Simulation summary

We ran SevenNet-l3i5 (machine-learned potential) on TaW7As8 [Cm] and found that its arithmetic mean of the Voigt and Reuss shear moduli is 44.01 GPa, its Young's modulus E in the Hill approximation is 121.3 GPa, its highest Gamma-point phonon wavenumber of the calculated cell is 229.8 cm^-1, its formation energy referenced to the Pnma phases of WAs and TaAs is -4.423 meV atom⁻¹, its ν_H is 0.378 and its longitudinal wave velocity of the polycrystalline aggregate is 4.187 km s⁻¹.
We ran DFT-r2SCAN on tetragonal Ti₅Cu₂Ni [I4/mmm, no. 139] and found that its arithmetic mean of the Voigt and Reuss shear moduli is 21.83 GPa, its Young's modulus E in the Hill approximation is 62.21 GPa, its ν_H is 0.425, its longitudinal wave velocity of the polycrystalline aggregate is 5.251 km s⁻¹, its transverse acoustic velocity v_T in polycrystalline form is 1.895 km s⁻¹ and its Debye temperature Θ_D from the average sound velocity is 262.7 K.
When rhombohedral BaMgAuZn [R3m, no. 160] is calculated with PET-OMat-S (machine-learned potential), the arithmetic mean of the Voigt and Reuss shear moduli is 11.81 GPa, the Young's modulus E in the Hill approximation is 31.94 GPa, the second-order elastic constant C11 is 69.34 GPa, the second-order elastic constant C12 is 41.48 GPa, the second-order elastic constant C13 is 20.42 GPa and the second-order elastic constant C33 is 42.29 GPa.
We ran MACE-MPA-0 (machine-learned potential) on rhombohedral Ta₆Nb₆Pd₃Pt [R3, no. 146] and found that its arithmetic mean of the Voigt and Reuss shear moduli is 72.20 GPa, its Young's modulus E in the Hill approximation is 192.8 GPa, its highest Gamma-point phonon wavenumber of the calculated cell is 166.1 cm^-1, its formation energy referenced to the R32 phases of Ta₃Nb₃Pt₂ and Ta₃Nb₃Pd₂ is -1.130 meV atom⁻¹, its ν_H is 0.335 and its longitudinal wave velocity of the polycrystalline aggregate is 4.742 km s⁻¹.